First-principles data

amorphous Ge22Se50Te28 by r2SCAN (remark: a learned potential made the glass) -> total dielectric constant (electronic + ionic) 11.8